First-principles data

DD-PBE0 on HSE06 geometries run on A-La2O3, hafnium at the lanthanum position next to hafnium at the lanthanum position, charge +1, spin 1/2, about C1 symmetry, nucleus: Hf with 6 O at 2.10 to 2.15 Å, part of the defect, 3.96 Å from the atom with the most spin (remark: this charge is never the stable one; the isotropic part lacks core polarization) finished: A_iso(¹⁷⁷Hf) = 17.9 MHz, ¹⁷⁷Hf dipolar HFC A_dip (A∥ = A_iso + 2A_dip) = 0.52 MHz
HSE06 on r²SCAN geometries run on a-In–Ga–Zn–O with cation ratio In:Ga:Zn = 2:1:2, O atom (bonded to 2 Ga and 2 Zn; 2.88 Å from the defect) at an O vacancy holding one H (charge +1; as H on metal; the missing O was bonded to 1 In, 1 Ga and 1 Zn; nearest metals Ga at 1.9 Å, Zn at 2.2 Å, Zn at 2.7 Å, In at 3.0 Å and Ga at 3.7 Å) (remark: such values missed their lab check; a learned potential made the glass) finished: nuclear quadrupole coupling constant C_Q of ¹⁷O = -3.74 MHz
r2SCAN run on Mo2C in Pbcn, orthorhombic, chlorine at an interstitial site, most stable site, Cl next to 6 Mo and 3 C, host C displaced off the lattice sites, Cl taken from Cl2 gas (remark: not checked against measurements; the lowest interstitial has a host atom off its site, which may take a high barrier to reach; in the undisturbed crystal it would dissolve less, bind to vacancies more strongly and perhaps move faster) finished: solution energy E_sol excluding zero-point energy = 4.87 eV, E_sol (with ZPE) = 4.92 eV
HISS run on Zn replacing Al near the interface of an amorphous Al2O3 layer on amorphous InGaZnO4, 5.0 Å into the amorphous Al2O3 from interface 1, at a site bonded to 5 O, Fermi level at the VBM of amorphous InGaZnO4, against hcp Zn and fcc Al (remark: one site in one model; not converged with the cell's size; a hybrid's energy for a metal is a doubtful reference; not checked against measurements) finished: formation energy of the defect with charge q = -1 = 8.65 eV
harmonic transition-state theory on rev-vdW-DF2 run on the reaction CH2CHCCH* → CH2CHCC* + H* on Al-terminated Ni2Al3(10-11) (remark: this method missed its lab check on barriers) finished: log10 of the forward rate coefficient in s⁻¹ at 200 °C = -1.9, log10 of the forward rate coefficient in s⁻¹ at 300 °C = 0.8, log10 of the forward rate coefficient in s⁻¹ at 400 °C = 2.7, 300 °C reverse rate constant per site at unit coverages, log10(k/s⁻¹) = 3.1, log10 of the fraction of gas-phase collisions with the surface that lead to reaction at 300 °C = 0.0
PBEsol on HSE06 geometries run on monoclinic ZrO2 in P21/c, Ru on Zr's site, charge +1, spin 3/2, about C1 symmetry, nucleus: O with 1 Ru at 2.04 Å and 3 Zr at 2.19 to 2.34 Å, 2.04 Å from the atom with the most spin finished: isotropic hyperfine parameter a for ¹⁷O = -2.81 MHz, A_dip(¹⁷O) (A∥ = A_iso + 2A_dip) = 2.82 MHz, oxygen-17 quadrupole coupling constant (QCC) = -3.03 MHz, integrated spin magnetization in the atom's Voronoi volume = 0.096 electrons
HSE06 run on anatase TiO2, aluminum at the titanium position next to yttrium at the titanium position, in its lowest form at each charge (remark: an unsure charge correction; not checked against measurements) finished: hydrostatic strain-induced shift in formation energy for charge state q = -2 at ΔV/V = +1.5%, with E_F at the valence band maximum = -246 meV, strain-induced shift in formation energy under +2% in-plane biaxial strain on (001), q = -2, E_F = E_VBM = -407 meV, formation energy at +1% strain under [100] uniaxial stress relative to the unstrained crystal, charge state -2, energetically most favourable orientation, Fermi level at the valence band maximum = -82 meV
r2SCAN run on ZrN in Fm-3m, cubic, brittle cleavage parallel to the (210) crystallographic plane, with a stepped cut in a cell of 4.59 × 10.25 Å (remark: not checked against measurements; r2SCAN probably overstates the clean faces' magnetism) finished: relaxed cleavage energy (sum over both faces, most stable structure found in r2SCAN) = 4.22 J/m^2
HSE06-D3(BJ)//r²SCAN+rVV10 run on 4H-SiC(000-1), with one H on each top C atom, etch step (*Si)3CH + Cl(g) → (*Si)3C• + HCl(g) (Cl• taking H), 0.98 nm² cell (remark: not checked against measurements; on the hexagonally stacked one of this polytype's two terraces; without the halogen atom's spin-orbit coupling) finished: reaction energy at infinite separation of both reactants and products = -0.10 eV
r2SCAN run on GaAs, nickel at an interstitial site, in its lowest form at each charge finished: relaxation volume in charge state +1 with the Fermi level at the valence band maximum = 6.7 Å³, relaxation volume for q = +1, E_F at the CBM = 24.4 Å³, minimum dE_f/dε over defect orientations for biaxial tensile strain in the (001) plane, q = +1, E_F at the VBM = -44 meV/%, biaxial strain coefficient of the defect formation energy ((001) plane, tensile positive), highest value over all orientations, charge state +1, Fermi energy at the valence-band edge = -16 meV/%, rate of change of the formation energy with uniaxial-stress tensile strain along [110], q = +1, Fermi energy at the valence band edge, lowest value over orientations = -22 meV/%, maximum strain derivative of the defect formation energy over orientations, uniaxial tension along [110], charge state +1, Fermi level at the VBM = -8 meV/%
dielectric-dependent r²SCAN hybrid on r²SCAN geometries run on GaN in P63mc, hexagonal, interstitial O at the ⟨a+c⟩ mixed TD, Burgers vector 1/3⟨11-23⟩, line along [0001], glide plane (1-100), lowest core structure found, one defect per 10.4 Å of line (remark: the same calculation in r2SCAN missed its lab check in Si; the core shifts or is rebuilt, so it depends on the defects' spacing; may not be converged with the cell's size) finished: E_b to the dislocation (E_b > 0 attractive), E_F at midgap, q_core = +1, q_bulk = 0 = 4.50 eV
r²SCAN ΔSCF on r²SCAN+rVV10 geometries run on clean Ru(0001), Co atom (bonded to 4 C and Co, and to 2 Ru of the surface; one of 2 alike) of intact adsorbed dicobalt hexacarbonyl tert-butylacetylene, coverage 0.63 per nm² (remark: its lab check passed, but had no case like this; partly dissociated, with a bond stretched by over 18%; its calibration, in a metal, may not carry over; less sure for a transition metal in a compound) finished: BE(Co 2p3/2) relative to the Fermi edge with single-line experimental calibration = 779.20 eV
TASK on r²SCAN geometries run on InGaZnO4 (R3m) doped with tungsten to 4.9×10²⁰ atoms/cm³ (4% of the zinc sites), crystal with Ga and Zn in separate layers, periodic array of neutral dopants, at the undoped r2SCAN lattice, site symmetry 3m, no spin-orbit coupling (remark: not checked against measurements) finished: zone-folding-corrected Fermi velocity ratio v_F(doped)/v_F(undoped band) = 1.02, unfolded spectral weight at the Fermi level = 96 %, W character of the band at the Fermi surface = 0.3 %, Fermi-surface band character from the original atom on the dopant site, before substitution = 0.3 %
HSE06 run on a Ga vacancy near the interface of SiO2 on the polar faces of Al0.25Ga0.75N, 5.8 Å into the Al0.25Ga0.75N from interface 1, the metal face, (0001), of Al0.25Ga0.75N against SiO2, at a site bonded to 4 N (remark: one site in one model; a metastable level; the defect moves or rebonds away from this site; includes a wider rearrangement of the stack; not converged with the cell's size; an unsure charge correction; this method missed its lab check; includes rebonding) finished: vertical trap level above E_V of Al0.25Ga0.75N, charge state +3 → +2 = 2.33 eV, relaxation energy after the vertical transition from charge +3 to +2 = 1.09 eV, vertical trap level above E_V of Al0.25Ga0.75N, charge state +2 → +3 = -0.16 eV, relaxation energy after the vertical transition from charge +2 to +3 = 1.41 eV, mass-weighted structural difference between the equilibrium geometries in charge states +3 and +2 = 10.3 amu^½ Å
HSE06 run on GaSb, cobalt at an interstitial site (remark: this charge state isn't settled) finished: distance between Co and its nearest neighbor Ga in the +1 charge state = 2.64 angstrom
r²SCAN+rVV10//rev-vdW-DF2 run on reaction Ir(acac)(CO)2* → Ir(acac)(CO)* + CO* on Ir(100), acac: acetylacetonate (remark: this method puts whole depositions too far uphill) finished: surface reaction energy ΔE, each adsorbate in its own cell = -0.86 eV
binary-encounter-Bethe (BEB) theory on G0W0 levels//ωB97X-D3(BJ) run on gaseous Al(iPr), name: isopropylaluminium (remark: not checked against measurements) finished: electron kinetic energy at the ionisation cross-section peak (E_peak) = 62 eV
rev-vdW-DF2//r²SCAN+rVV10 run on (0001) surface of β-Si3N4 terminated by NH2 (6.0 nm⁻²) and NH (6.0 nm⁻²), etch step (*N)2ZrF2 + HF(g) → (*N)ZrF3 + *NH (HF breaking the Zr-N back bond; once the site has reacted with 1 HF; Zr in place of the reacting Si atom; the site also has a dative bond to *NH; the site also has a dative bond to *NH2), 1.50 nm² cell (remark: not checked against measurements) finished: adsorption energy of the pre-reaction complex (negative if exothermic) = -0.80 eV, product energy relative to the separated reactants = -1.31 eV
RPBE on rescaled rev-vdW-DF2 geometries run on inward migration of carbon at the Ni/Si-terminated (010) surface of NiSi, axes b < a < c, 1.7 C atoms/nm², from its most stable site on the surface to that up to 2.15 Å deep (remark: not checked against measurements; the saddle leads to a state with a displaced host atom) finished: overall barrier height excluding zero-point energy = 1.38 eV
harmonic transition-state theory on r²SCAN+rVV10//rev-vdW-DF2 run on dissociation of Ni(CH3NC(CH3)NCH2)* into Ni* and CH3NC(CH3)NCH2* on Al-terminated NiAl(100) (remark: the same calculation in rev-vdW-DF2 missed its lab check on barriers; the saddle has no imaginary mode on a rigid slab; an earlier saddle may be higher) finished: log10 of the forward rate coefficient in s⁻¹ at 200 °C = 3.1, log10 of the forward rate coefficient in s⁻¹ at 300 °C = 4.7, log10 of the forward rate coefficient in s⁻¹ at 400 °C = 5.9, 300 °C reverse rate constant per site at unit coverages, log10(k/s⁻¹) = 3.1
TASK run on oxygen vacancy with incorporated nitrogen near the interface between amorphous HfO2 and the amorphous InGa3Zn2O8 beneath it, 1.0 Å into the amorphous HfO2 from interface 1 (remark: one site in one model; the defect moves or rebonds away from this site; includes a wider rearrangement of the stack; the same calculation in HSE06 missed its lab check) finished: Fermi level above the amorphous InGa3Zn2O8 VBM at which charge states +5 and +4 have equal formation energy = 1.43 eV, Fermi level above the amorphous InGa3Zn2O8 VBM at which charge states +4 and -1 have equal formation energy = 1.57 eV
r²SCAN+rVV10 run on initially bare α-quartz SiO2(0001), closed by siloxane bridges, after replacing 3.5 O per nm² by S, 1.44 nm² cell finished: mean net atomic charge (Bader) of added S with 2 Si neighbours = -1.42 e, mean S-Si bond distance for added S coordinated to 2 Si = 2.136 angstrom
G0W0@ωB97X-D3(BJ)//ωB97X-D3(BJ) run on gaseous GaBr3(SMe2), name: tribromo(dimethyl sulfide)gallium (remark: not checked against measurements) finished: binding energy of occupied level 2 counted down from the HOMO, degenerate levels counted once = 10.4 eV, binding energy of occupied level 3 counted down from the HOMO, degenerate levels counted once = 10.6 eV, binding energy of occupied level 4 counted down from the HOMO, degenerate levels counted once = 11.5 eV, binding energy of occupied level 5 counted down from the HOMO, degenerate levels counted once = 11.9 eV, binding energy of occupied level 6 counted down from the HOMO, degenerate levels counted once = 13.1 eV, binding energy of occupied level 7 counted down from the HOMO, degenerate levels counted once = 14.3 eV
G0W0@ωB97X-D3(BJ)//ωB97X-D3(BJ) run on gaseous Zn(EtCp)2, name: bis(ethylcyclopentadienyl)zinc (remark: not checked against measurements) finished: binding energy of occupied level 20 counted down from the HOMO, degenerate levels counted once = 17.0 eV, binding energy of occupied level 21 counted down from the HOMO, degenerate levels counted once = 17.1 eV, binding energy of occupied level 22 counted down from the HOMO, degenerate levels counted once = 17.5 eV, binding energy of occupied level 23 counted down from the HOMO, degenerate levels counted once = 17.8 eV, binding energy of occupied level 24 counted down from the HOMO, degenerate levels counted once = 18.0 eV, binding energy of occupied level 25 counted down from the HOMO, degenerate levels counted once = 20.2 eV